Within SevenNet-l3i5 (machine-learned potential), Rh5CuAl6 in Cmmm, #65 is found to have a lowest optical phonon at the zone centre (negative if imaginary) of 82.17 cm⁻¹.

LiPtNiGa in F-43m, #216 was studied in PET-OMat-S (machine-learned potential), where its lowest optical phonon at the zone centre (negative if imaginary) equals 142.9 cm⁻¹.

Sn5Si10C in P3m1, #156 was studied in MACE-MPA-0 (machine-learned potential), where its lowest optical phonon at the zone centre (negative if imaginary) equals 27.11 cm⁻¹.

Within PET-OMat-S (machine-learned potential), HgZn4SSe4 in I-4m2, #119 is found to have a lowest optical phonon at the zone centre (negative if imaginary) of 26.55 cm⁻¹.